Q: What does transition-state theory on HSE06-D3(BJ)//r²SCAN+rVV10 give for benzoic acid adsorbed on methylated amorphous SiO2 (a model of SiOCH), with 2.8 Si-CH3 and 1.4 OH per nm² (1.45 nm² cell, gas at 10 Pa) (remark: not checked against measurements; one patch of a glass that a learned potential made; the slab may have a lower form)?
A: The log10 of the equilibrium fractional coverage by the intact molecule at 250 °C, ignoring reactions is -5.7.